First-principles data

Compound; System; Theory; Remark; Result
bare rutile TiO2(110); ordered monolayer of the phosphonic acid C6H6F9O3P (R-PO(OH)2 → RPO3H* + H*, R = 1H,1H,2H,2H-perfluorohexyl, H* on a surface anion); optB88-vdW on rev-vdW-DF2 geometries; "not checked against measurements; sensitive to the slab's thickness; a small difference, which magnifies errors"; reaction energy per added molecule (on going from 2.09 to 2.61 per nm², negative if favourable) -3.1 eV
Si(110) with a full monolayer of atomic H in atop positions; ordered monolayer of the alkyne C14H26 (Si-H* + R-C≡CH → Si-CH=CHR*, R = dodecyl); optB88-vdW on rev-vdW-DF2 geometries; "not checked against measurements; a small difference, which magnifies errors"; reaction energy per added molecule (on going from 3.19 to 4.79 per nm², negative if favourable) -3.3 eV